Simulation summary

Crystal  Symmetry  System  Theory  Remark  Result
orthorhombic NiSi  Pnma, #62  Cu_Ni  PBEsol  not checked against measurements  lowest principal value of the force dipole tensor (positive when it dilates the crystal) 1.6 eV; intermediate eigenvalue of the elastic dipole tensor (positive for lattice expansion) 3.1 eV; largest principal value of the elastic dipole tensor (positive for lattice expansion) 3.5 eV
Si  -  Hᵢ-N_Si pair, most stable geometry for each charge state  HSE06  -  lowest principal elastic dipole moment at charge 0 (positive sign: defect expands the lattice) -16.5 eV; middle principal value of the elastic dipole tensor Pij at q = 0 (positive = expands the crystal) -16.5 eV; largest principal value of the elastic dipole tensor in charge state 0 (positive for lattice expansion) 7.5 eV